First-principles data

| Crystal | Space group | Method | Density of states within about 0.4 eV of the Fermi level [states/eV per atom] |
|---|---|---|---|
| tetragonal Sc$_2$InS$_4$ | I4$_1$/amd | DFT (LDA) | 0.384 |